Calculated properties

compound	space group	system	method	remark	result
In2O3 (amorphous)	-	O atom (bonded to 4 In; 3.37 Å from the defect) at interstitial H (charge +1; as a hydroxyl; nearest metals In at 2.5 Å, In at 2.6 Å, In at 2.9 Å, In at 3.1 Å and In at 3.3 Å)	HSE06 on r²SCAN geometries	such values missed their lab check; a learned potential made the glass; the structure isn't a minimum in HSE06	¹⁷O QCC (C_Q) 1.49 MHz
polar orthorhombic (Pca21) HfO2 with Al on 12.5% of the cation sites and compensating vacancies on 3.12% of the O sites	-	(001) film at -2% biaxial strain, one quasi-random Hf28Al4O62 cell	LDA	not checked against measurements; a more distorted form of the stress-free polar phase is lower	mean strain-clamped static permittivity, electronic plus ionic 22.0; out-of-plane static relative permittivity of the film, strain-clamped 25.8; tr(ε∞)/3 4.96; static dielectric constant for E ∥ a (long axis), clamped cell 18.0; clamped static relative permittivity along b 22.3; static k value along the polar c axis at fixed strain 25.8
the gas-phase dissociative electron attachment e⁻ + W(O)H → WO⁻ + H	-	-	ωB97M-V//ωB97X-D3(BJ)	not checked against measurements	Eth (thermochemical, 0 K) 1.68 eV
Ar–Sr pair (neutral atoms, isolated)	-	lowest state found, referenced to the free atoms	scalar-relativistic Hartree-Fock	not checked against measurements	interatomic potential at 1.2 Å 73.51 eV; interatomic potential at 1.3 Å 53.37 eV; interatomic potential at 1.4 Å 38.73 eV; interatomic potential at 1.5 Å 28.27 eV; interatomic potential at 1.6 Å 20.64 eV; interatomic potential at 1.8 Å 10.93 eV
surface obtained from clean α-MoO3(010) by exchanging 5.4 O/nm² for 2 F apiece	-	1.29 nm² supercell	r²SCAN+rVV10	a rebuilt layer, which a real surface needn't reach; the slab may be too thin	average Bader charge, before surface modification, on surface Mo atoms that receive 1 added F 2.80 e; mean Bader charge of surface Mo bonded to 1 added F, after modification 2.83 e; mean Mo–O back-bond length before modification, for back bonds that stay intact, surface Mo bonded to 1 of the added F 1.956 angstrom; ⟨d(Mo–O)⟩ of the intact back bonds after modification for surface Mo bonded to 1 of the added F atoms 1.949 angstrom
gaseous Sc(NH2)2	-	name: diamidoscandium	binary-encounter-Bethe (BEB) theory on Hartree-Fock orbitals with an ωB97M-V threshold	not checked against measurements; Hartree-Fock's electronic state may differ from DFT's	electron-impact total ionization cross section (TICS) at 50 eV 9.43 Å²; electron-impact total ionization cross section (TICS) at 70 eV 9.68 Å²; electron-impact total ionization cross section (TICS) at 100 eV 9.28 Å²; electron-impact total ionization cross section (TICS) at 200 eV 7.30 Å²; electron-impact total ionization cross section (TICS) at 500 eV 4.28 Å²; electron-impact total ionization cross section (TICS) at 1000 eV 2.60 Å²
a-In-Zn-O (cation ratio In:Zn = 1:2)	-	O atom (bonded to 3 In and 1 Zn; 3.85 Å from the defect) at an O vacancy holding one H (charge +1; as H on metal; the missing O was bonded to 3 In and 1 Zn; nearest metals Zn at 2.1 Å, In at 2.1 Å, In at 2.6 Å, In at 3.1 Å and In at 3.2 Å)	LAK on r²SCAN geometries	such values missed their lab check; a learned potential made the glass	¹⁷O QCC (C_Q) 4.44 MHz
aqueous oxidation of the Si-H bond of Si(SiH3)(NH2)(OH)-H (a cluster model of silicon with nitrogen) by HO2⁻	-	explicit solvation by 3 extra waters, 1 molar etchant, oxidation in more than one elementary step	ωB97M-V/C-PCM//B3LYP-D4	this method missed its lab check	free energy of the pre-reaction complex with respect to the isolated reactants at 25 °C -4.9 kJ mol⁻¹; free energy of the Si–O bond-forming transition state TS1 relative to the isolated reactants at 25 °C 14.2 kJ mol⁻¹; free energy ΔG of the reaction intermediate referenced to infinitely separated reactants (adduct, 25 °C) -2.0 kJ mol⁻¹; G_rel of the product complex (25 °C, reference: infinitely separated reactants) -447.8 kJ mol⁻¹
non-crystalline Ta2O5 with 4.7 surface OH groups per square nanometer	-	reaction [C2H5O]* + MoCl5 → Cl* + [C2H5O]MoCl4 at a full inhibitor layer of ethanol (bound by EtOH + OH* → C2H5O* + H2O; 4.7 per nm²), 1.27 nm² supercell, gas pressure 10 Pa	transition-state theory on HSE06-D3(BJ)//r²SCAN+rVV10	not checked against measurements; a higher saddle may lie on the way; from a constrained structure, not a true saddle; in the adsorbed product the ligand only bridges to the surface; one patch of a glass that a learned potential made; the products lie above the transition state; the slab has a lower form; the top may be a constrained point on the way into the layer; with estimated vibrations	log10 of the net rate per site in s⁻¹ at 250 °C, ignoring competing reactions 3.4; log10 of the net rate per site in s⁻¹ at 400 °C, ignoring competing reactions 2.5; log10 of the net rate per site in s⁻¹ at 550 °C, ignoring competing reactions 2.0
amorphous In-Ga-Zn oxide (In:Ga:Zn = 1:3:2)	-	Ga atom (with a share of the trapped electrons; neighbours O at 1.89, 1.90 and 1.96 Å; nearest metal Ga at 2.49 Å; 2.37 Å from the defect) at interstitial H (charge -1; as a hydroxyl; nearest metals Zn at 2.3 Å, Ga at 2.4 Å, Ga at 2.4 Å, In at 2.8 Å and In at 3.2 Å)	r2SCAN	such values missed their lab check; a learned potential made the glass; metals trap two of the electrons, and in HSE06 such forms are almost never as stable as charge +1; includes a lasting rearrangement of the glass	C_Q(⁷¹Ga) -18.2 MHz; quadrupolar asymmetry parameter ηQ 0.43
Au ad-cluster of 3 atoms on Cu(111)	-	most favorable stacked or standing-up configuration	r²SCAN+rVV10	-	shortest Au-Au internuclear distance in the cluster 2.61 angstrom; shortest bond length to surface Cu 2.48 angstrom; Bader net charge on the supported cluster (positive = electron-deficient) -0.64 e; net spin magnetisation of the cluster by Hirshfeld partitioning 0.0 μ_B; adhesion energy of the cluster to the support, without cluster relaxation energy (positive = attractive) 5.85 eV
gaseous WF4(OH)⁺	-	singlet, cation of: tetrafluoro(hydroxo)tungsten	ωB97X-D3(BJ)	-	Hirshfeld charge of the tungsten atom 1.23 e; Hirshfeld partial charge on each fluorine atom -0.09 e; charge on the hydroxy group from Hirshfeld population analysis 0.15 e
dimerized (100) face of Si0.5Ge0.5 (2×1 reconstruction, every dimer atom singly Cl-terminated)	-	reaction Si2H6 → SiH2(SiH3)* + H* (opening one of the surface's Si-Ge bonds), surface cell area 1.22 nm²	ωB97M-V//r²SCAN+rVV10	not checked against measurements; one random arrangement of the alloy	energy change from isolated reactants to adsorbed products, surface annealed 0.09 eV
amorphous TiO2 with 4.1 OH per nm²	-	reaction Si(nPr)(OMe)3 → Si(nPr)(OMe)2* + OMe* (Si(nPr)(OMe)3 = trimethoxy(propyl)silane), 1.46 nm² cell	r²SCAN+rVV10	one patch of a glass that a learned potential made	interatomic distance across the newly formed Si–O bond in the relaxed product 1.67 angstrom; interatomic distance across the newly formed O–Ti bond in the relaxed product 1.79 angstrom
diamond cubic Si	Fd-3m	Al on Si's site next to S on Si's site, charge +1, atom: Si with 3 Si at 2.35 to 2.37 Å and 1 S at 2.39 Å, 2.4 Å from the defect	HSE06 ΔSCF on r²SCAN geometries	such values missed their lab check; one k-point can split like atoms by about 0.3 eV; the frozen core may make Si's shifts 10 to 20% too large	Si 2p BE shift vs. pristine crystal 1.40 eV
the aqueous reaction Si(NH2)3(N(CH3)(SiH3)) + H2O → SiH3(NHCH3) + Si(OH)(NH2)3	-	undissociated molecules at 1 mol/L in pure water, no explicit solvent	PBE0-D3(BJ)/SMD//B3LYP-D4	checked against only a few measurements	free-energy change ΔG from reactants to products at 25 °C -46.4 kJ mol⁻¹
dissociative electron attachment to gas-phase PHF2 yielding PF2⁻ + H	-	-	CCSD(T)//ωB97X-D3(BJ)	not checked against measurements	Eth (thermochemical, 0 K) 2.44 eV
the reactant complex of the gas-phase abstraction Ta((CH3)3CN)(N(CH3)2)3 + H → Ta((CH3)3CN)(CH3NCH2)(N(CH3)2)2 + H2	-	doublet	ωB97M-V//ωB97X-D3(BJ)	not checked against measurements	H − H(separated reactants) at 298 K -36.1 kJ mol⁻¹
Co/Si-terminated CoSi(100) with one Co atom 0.9 Å below the surface replaced by N	-	off-site relaxation of N	rev-vdW-DF2	this method missed its lab check on pure metals; metastable, as the impurity lies over 1 eV lower away from the site	solute segregation energy (zero at the corresponding site 4.3 Å deep, negative where this site is more stable) -1.02 eV
CH2CHCCH2O on Ru(10-15)	-	-	rev-vdW-DF2	-	shortest adsorbate-to-substrate C–Ru bond distance 2.10 angstrom; shortest adsorbate-to-substrate O–Ru bond distance 2.06 angstrom; longest C–C bond in the adsorbed species 1.51 angstrom; intra-adsorbate C–O bond length 1.43 angstrom
TiN(111) slab capped by a complete O plane in place of the next N plane, with one O–H bond per three capping O atoms	-	In atom (bonded to 3 C, and to O of the surface) of intact adsorbed InMe3, areal coverage of 1.08 per square nanometer	PBEsol ΔSCF on r²SCAN+rVV10 geometries	its lab check passed, but had no case like this; an idealized termination; its calibration, in a metal, may not carry over; the hole is probably overscreened in this small cell	In 3d5/2 BE (vs. EF, one-point calibration to experiment) 444.32 eV
the gas-phase dissociative ionization e⁻ + TiF2Cl → TiFCl⁺ + F + 2 e⁻	-	-	B2GP-PLYP-D3(BJ)//ωB97X-D3(BJ)	not checked against measurements	Eth (thermochemical, 0 K) 14.20 eV
tetragonal HfSiO4	I41/amd, tetragonal	Si-on-Hf antisite (Si_Hf), charge +2, spin 1, about C1 symmetry, nucleus: O with 1 Si at 1.67 Å and 1 Hf at 2.15 Å, 2.85 Å from the atom with the most spin	r²SCAN on HSE06 geometries	a lower, rearranged state exists; in a test radical the isotropic part was over 25% off the all-electron value	Fermi contact hyperfine coupling a_iso of ¹⁷O -40.5 MHz; axial component of the ¹⁷O hyperfine tensor, (A∥ − A_iso)/2 -48.8 MHz
gas-phase reaction MoOCl4 + SiF(OH)(OSiH3)2 → MoO(OSiF(OSiH3)2)Cl3 + HCl	-	second reactant: a molecular model of a silanol beside a fluoride; surface modeled: silica	transition-state theory with Eckart tunneling on PBE0-D3(BJ)//ωB97X-D3(BJ)	not checked against measurements	base-10 logarithm of the limiting high-pressure rate constant k∞ in cm³ molecule⁻¹ s⁻¹ at 100 °C -18.3; base-10 logarithm of the limiting high-pressure rate constant k∞ in cm³ molecule⁻¹ s⁻¹ at 200 °C -18.0; base-10 logarithm of the limiting high-pressure rate constant k∞ in cm³ molecule⁻¹ s⁻¹ at 300 °C -17.8; base-10 logarithm of the limiting high-pressure rate constant k∞ in cm³ molecule⁻¹ s⁻¹ at 400 °C -17.6
[Si(C6H4O2)2(OH)2]²⁻ anion in water	-	octahedral, singlet, ligand bound by 4 phenolic O; ligand, in any protonation state: catecholate	B3LYP-D4/C-PCM with no outer waters	-	highest vibrational wavenumber in the harmonic approximation 3835 cm-1
dissociative electron attachment to gas-phase MoSCl4 yielding MoSCl3⁻ + Cl	-	-	ωB97M-V//ωB97X-D3(BJ)	not checked against measurements; unsure, as CCSD(T) disagrees	Eth (thermochemical, 0 K) -1.29 eV
elementary step cyclo[C(CHCH3)CHCHCHCH]* → cyclo[C(CHCH3)CCHCHCH]* + H* on the Ni/Si-terminated NiSi(111) surface	-	-	optB88-vdW//rev-vdW-DF2	not checked against measurements	reaction energy with each species adsorbed separately -0.24 eV
underdense amorphous InGaZnO4 of density 4.75 g/cm³	-	O atom (bonded to 1 Ga and 3 Zn at 1.91 to 2.12 Å), quenched structure 1, no defects	HSE06 on r²SCAN geometries	such values missed their lab check; a learned potential made the glass	¹⁷O QCC (C_Q) -2.45 MHz
the reaction CH2N* → HCN* + H* on Si-terminated HfSi(210) (axes b < c < a)	-	-	rev-vdW-DF2	-	C-H separation at the saddle point for the dissociating bond 1.55 angstrom; magnitude of the imaginary vibrational wavenumber at the saddle point, slab kept rigid 612 cm-1; net charge on the adsorbate at the saddle point (Bader partitioning) -1.22 e; zero-point energy correction to the forward activation energy -0.18 eV
the reaction Cu(acac)2* → Cu(CH3C(O)CHC(CH2)O)(acac)* + H* on Al-terminated θ-CuAl2(001) precovered with 3.8 CH3 per nm²	-	1.83 nm² cell, acac: acetylacetonate	rev-vdW-DF2	the surface itself rearranges; the search may have missed a lower arrangement of the layer	C-H separation at the saddle point for the dissociating bond 1.69 angstrom; magnitude of the imaginary vibrational wavenumber at the saddle point, slab kept rigid 925 cm-1; net charge on the adsorbate at the saddle point (Bader partitioning) -4.29 e; zero-point energy correction to the forward activation energy -0.17 eV
SiOCH, modeled as methylated amorphous SiO2 with 2.8 Si-CH3 and 1.4 OH per nm²	-	reaction O-H* + SiMe3(NEt2) → O-SiMe3* + HNEt2 (SiMe3(NEt2) = (diethylamino)trimethylsilane), surface cell area 1.45 nm²	r²SCAN+rVV10	not checked against measurements; one patch of a glass that a learned potential made; the slab may have a lower form	reaction energy to the adsorbed products, relative to the separated reactants -1.47 eV; overall energy change of reaction from isolated reactants to isolated products -1.04 eV; ΔE_des (gaseous product) 0.43 eV
hydroxylated h-La2O3(0001) with 10.0 OH nm⁻²	-	Zr atom (in C9H17N2Zr; bonded to 2 N and 5 C, and to 2 O of the surface) of the adsorbed product of the step O-H* + ZrCp(NMe2)3 → O-Zr(C5H5)(NMe2)2* + HNMe2, areal coverage of 0.83 per square nanometer	HSE06 ΔSCF on r²SCAN+rVV10 geometries	its lab check passed, but had no case like this; one of several forms of this termination; the surface is metastable, as it has a lower form; its calibration, in a metal, may not carry over; the product may have lower forms; a little less sure, as it converged slowly; less sure for a transition metal in a compound	Zr 3d5/2 binding energy (referenced to the vacuum level of the adsorbate-free surface, calibrated to one measured line) 184.45 eV